Computed values

[RPBE on r2SCAN geometries] Be substituting for Mo in amorphous MoN, mean over sites (remark: not checked against measurements; a learned potential made the glass; other atoms move most in some hops; sites were chosen for an easy hop of the host's atom): barrier to hop into a neighbouring Mo vacancy = 0.60 eV
[r2SCAN+rVV10] a 5-layer stack of InSe in AbbA BccB AbbA BccB CaaC stacking, sites lettered from the bottom, anions in capitals (remark: not checked against measurements): interlayer binding energy (per interface) = 14.89 meV/Å², electrostatic potential step (vacuum above minus below) = -1.3 mV, out-of-plane 2D polarization (positive upward) = -0.012 pC/m
[DD-PBE0 on HSE06 geometries] 4H-SiC, defect pair of vanadium on the Si site and H in an interstitial position, 4H polytype, charge -2, spin 1, on the quasi-cubic site of Si, about Cs symmetry, nucleus: Si with 4 C at 1.82 to 1.90 Å, 3.11 Å from the atom with the most spin, mean of 2 alike: net spin on the atom (in its Voronoi cell) = 0.010 electrons
[r2SCAN-D4//ωB97X-D3(BJ)] the gas-phase dissociative ionization e⁻ + Hf(NMe2)(OH)2 → Hf(OH)2 + NMe2⁺ (rearranged) + 2 e⁻ (remark: not checked against measurements): thermochemical threshold energy at 0 K = 10.11 eV
[HSE06 on r2SCAN geometries] amorphous In-Ga-Zn oxide (In:Ga:Zn = 1:4:1), Ga atom (bonded to 4 O; 3.98 Å from the defect) at an O vacancy holding one H (charge +1; as H on metal; the missing O was bonded to 1 In, 1 Ga and 1 Zn; nearest metals Ga at 1.9 Å, In at 2.1 Å, Zn at 2.2 Å, Ga at 3.5 Å and Zn at 3.6 Å) (remark: such values missed their lab check; a learned potential made the glass): quadrupole coupling C_Q of ⁷¹Ga = -13.0 MHz
[r2SCAN+rVV10] amorphous InGaZnO4 surface model (OH coverage = 6.9 nm⁻²), band of the O-H stretch of weakly hydrogen-bonded OH bonded to Ga and W (one mode per cell) at the reacting site after the step O-WF5* + H2O → O-WF4(OH)* + HF (earlier: WF6 binds at O-H and loses F as HF), 1.2 nm² cell (remark: not checked against measurements; one small patch, and a learned potential made the glass; the product may have lower forms): infrared intensity (per cell, field normal to the surface) = 56 km/mol
[RPBE//r2SCAN+rVV10] clean (0001) surface of Ti, reaction TiCl4 → TiCl3* + Cl* (dissociative adsorption), 1.19 nm² cell (remark: r2SCAN+rVV10 missed its lab check on barriers; its electronic state is in doubt; other bonds change too; r2SCAN+rVV10's magnetism here may be an artefact): transition-state energy (relative to the separated reactants) = -3.20 eV, reverse barrier (largest rise from a minimum to a saddle) = 0.50 eV
[r2SCAN+rVV10] β-Si3N4(0001) with 6.0 NH2 and 6.0 NH per nm², etch step (*N)2(*NH)SiF + HF(g) + NH3(g) → (*N)(*NH)SiF2 + *NH + NH3(g) (HF breaking the Si-N back bond (to *N), with NH3 as the proton's relay), 1.50 nm² cell (remark: not checked against measurements): reaction energy (from the separated reactants to the separated products) = 0.01 eV, reaction energy (from the separated reactants to the separated products, at the best site found) = -0.27 eV, reaction energy (from the separated reactants to the adsorbed products, before desorption) = -0.21 eV
[HSE06-D3(BJ)//r2SCAN+rVV10 with a ωB97M-V cluster correction] α-cristobalite SiO2(101) with 4.9 single silanols per nm², reaction Ge-O-H* + ZnEt2 → Ge-O-ZnEt* + C2H6 (next cycle's ligand exchange; following O-H* + GeCl4 → O-GeCl3* + HCl and then O-GeCl3* + H2O → O-GeCl2(OH)* + HCl and then O-GeCl2(OH)* + H2O → O-GeCl(OH)2* + HCl and then O-GeCl(OH)2* + H2O → O-Ge(OH)3* + HCl; the grafted Ge is bonded to one O of the surface), 1.63 nm² cell (remark: r2SCAN+rVV10 missed its lab check on barriers): activation barrier (from the adsorbed state) = 0.93 eV, transition-state energy (relative to the separated reactants) = 0.16 eV, overall barrier (largest rise from any state to a later one, desorption included) = 0.93 eV
[PBE0-D3(BJ)//ωB97X-D3(BJ)] the gas-phase abstraction Si(CH3)3(N(CH3)2) + O → Si(CH3)3(N(CH2)(CH3)) + OH (remark: the same calculation in ωB97M-V missed its lab check on activation energies): activation enthalpy at 298 K (from separated reactants, triplet path) = -21.9 kJ/mol
[ωB97M-V/SMD//B3LYP-D4] aqueous etching of the Si-P bond in a SiF3-PH2 cluster modelling P-doped silicon by anionic OH⁻, 3 further explicit waters, etchant at 1 mol/L, associative path (remark: this method missed its lab check; the change with temperature is unreliable): Gibbs energy barrier at 80 °C (largest rise from the reactants or any minimum reached first) = 56.0 kJ/mol, log10 of the Eyring rate per bond in s⁻¹ (80 °C, 1 mol/L of etchant) = 4.6
[DFT-PBEsol] SrZrO3-based perovskite alloy with 1 Sc on the Zr sublattice and 1 F on the O sublattice per 8 formula units, lowest arrangement found, stress-free, space group P1, pseudocubic axes a ≤ b ≤ c (remark: the same calculation in r2SCAN+rVV10 missed its lab check; the cell is polar, so this may be a frozen ferroelectric's response): soft-mode frequency along a = 214 cm-1, soft-mode frequency along b = 118 cm-1, soft-mode frequency along c = 210 cm-1, soft-mode share of the ionic permittivity along a = 0.20, soft-mode share of the ionic permittivity along b = 0.14, soft-mode share of the ionic permittivity along c = 0.14
[HSE06+D3(BJ)//r2SCAN+rVV10] 1T-HfS2-monolayer-supported Sb6 cluster, unreacted with the surface (remark: the same calculation in r2SCAN+rVV10 missed its lab check; the program warned about an electronic state; the flat form isn't level): energy of the heaped or upright form less the flat-lying form = -1.94 eV
[r2SCAN+rVV10//rev-vdW-DF2] splitting of CCCO* into co-products C2* and CO* on the (100) face of rhodium (remark: the same calculation in rev-vdW-DF2 missed its lab check): activation barrier from the adsorbed reactant = 0.61 eV
[PBE0-D3(BJ) on r2SCAN+rVV10 geometries] La2O3 (amorphous), reaction La-O + HBr → La-Br + H-O of one molecule with one La-O bond, at one 2.46 Å bond picked as typical, with the attacked La bonded to 7 O, and the leaving O to 4 La at angles of 104°, 106° and 135° to the bond (remark: a learned potential made the glass): theoretical gap of the cell at Γ (before the molecule comes) = 5.51 eV
[DFT-HSE06] wurtzite ZnO (P63mc), Na_Zn-V_O, charge 0, spin 1/2, about Cs symmetry, nucleus: O with 4 Zn at 1.94 to 1.99 Å, 1.94 Å from the atom with the most spin, mean of 2 alike (remark: this charge is never the stable one): principal ¹⁷O hyperfine value (smallest in size) = -17.4 MHz, principal ¹⁷O hyperfine value (middle in size) = -17.5 MHz, principal ¹⁷O hyperfine value (largest in size) = -29.8 MHz, core-polarization part of the isotropic ¹⁷O hyperfine coupling = 3.02 MHz
[PBEsol ΔSCF on r2SCAN+rVV10 geometries] W(110), with half a layer of O in threefold hollows (2×1), C atom (in C2H5S; bonded to 2 H, C and S) of reacted EtSH (split into C2H5S (on W) and H (on W)), coverage 0.88 per nm² (remark: its lab check passed, but had no case like this; other products may be lower): core-level C 1s binding energy (from the Fermi level, calibrated to one measured line) = 284.75 eV
[DD-r2SCAN] bixbyite In2O3 (Ia-3), H_i-O_i, net spin 0 μB at charge +1 and 1 μB at charge 0, in a metastable form at charge +1 (remark: a lower electronic state was found; one charge is never the lowest (negative U); one vibration describes it poorly; from an extrapolated curve; such barriers missed their lab check, and real ones can be far lower): classical capture barrier from the configuration-coordinate curves (electron capture at charge +1) = 0.62 eV, Marcus capture barrier (electron capture at charge +1) = 0.31 eV
[DFT-r2SCAN] amorphous indium gallium oxide with an atomic In:Ga ratio of 3:1, O atom (bonded to 2 In and 1 Ga; 3.69 Å from the defect) at an O vacancy holding one H (charge -1; as H on metal; the missing O was bonded to 2 In and 2 Ga; nearest metals Ga at 1.8 Å, In at 2.3 Å, In at 2.6 Å, Ga at 3.4 Å and Ga at 3.5 Å) (remark: such values missed their lab check; a learned potential made the glass; the structure isn't a minimum in HSE06; it may ionize in a larger cell; metals trap two of the electrons, and in HSE06 such forms are almost never as stable as charge +1; includes a lasting rearrangement of the glass): quadrupole coupling C_Q of ¹⁷O = 5.46 MHz, field-gradient asymmetry η = 0.18
[r2SCAN ΔSCF] monoclinic HfO2 (P21/c), Ca on Hf's site next to interstitial H, charge -1, atom: Ca with 1 H at 2.17 Å and 7 O at 2.24 to 2.37 Å, part of the defect (remark: such values missed their lab check, which had only other elements): core-level Ca 2p binding-energy shift (relative to Ca on Hf's site at charge -2) = 0.41 eV, initial-state part of the Ca 2p shift (relative to Ca on Hf's site at charge -2) = 0.44 eV, final-state (screening) part of the Ca 2p shift (relative to Ca on Hf's site at charge -2) = -0.03 eV
[rev-vdW-DF2] Ni(PF3)3 adsorbed on the (10-11) facet of Ni2Al3 with Al as the terminating layer (remark: some starts fell apart, so it may be short-lived): shortest bond from adsorbate Ni to surface Al = 2.58 Å, shortest bond from adsorbate F to surface Al = 2.10 Å, longest Ni-P bond length within the adsorbate = 2.08 Å, longest F-P bond length within the adsorbate = 1.71 Å
[ωB97X-V] product adduct in the gas-phase ligand-exchange reaction of MoF5 with AlH(CH3)2 to give MoHF4 and Al(CH3)2F, doublet: Mo-F distance (bond that the reaction breaks) = 2.17 Å, Mo-F Mayer bond order (bond that the reaction breaks) = 0.32, Al-H distance (bond that the reaction breaks) = 4.39 Å, Al-H Mayer bond order (bond that the reaction breaks) = 0.00, Mo-H distance (bond that the reaction forms) = 1.66 Å, Mo-H Mayer bond order (bond that the reaction forms) = 0.96
[LAK with a full core hole on r2SCAN geometries] amorphous gallium zinc oxide with an atomic Ga:Zn ratio of 1:1, O atom (neighbours Ga at 1.81 Å (which has 4 O), Ga at 1.84 Å (4 O), Zn at 2.16 Å (4 O)), defect-free, quenched sample 1, 1 eV broadening, energy scale calibrated to ZnO's measured peak (remark: such values missed their lab check; a learned potential made the glass): onset of the O K-edge absorption (where the cross-section reaches 0.25 Mb) = 532.10 eV, centroid of the O K-edge absorption (over 528 to 548 eV) = 538.61 eV, peak energy of the O K-edge absorption (1st of 4 peaks) = 534.9 eV, peak energy of the O K-edge absorption (2nd of 4 peaks) = 536.9 eV, peak energy of the O K-edge absorption (3rd of 4 peaks) = 544.7 eV, peak energy of the O K-edge absorption (4th of 4 peaks) = 546.9 eV
[r2SCAN on HSE06 geometries] diamond-cubic Ge, Mn_Ge, at the measured lattice, charge -1, spin 2, about Cs symmetry, nucleus: Ge with 4 Ge at 2.43 to 2.46 Å, 4.01 Å from the atom with the most spin, mean of 2 alike (remark: the isotropic part lacks core polarization): isotropic ⁷³Ge hyperfine coupling a = -4.84 MHz, axial ⁷³Ge hyperfine coupling b (A∥ = a + 2b) = -0.17 MHz